| crystal | space group | functional | electronic DOS in a window of about ±0.4 eV centered on the Fermi energy [states/eV per atom] |
|---|---|---|---|
| Al4Ga3N5As2 | R3m, No. 160 | r2SCAN meta-GGA | 0.147 |
| Zr3Nb2WN6 | Cmmm, No. 65 | DFT (PBEsol) | 0.453 |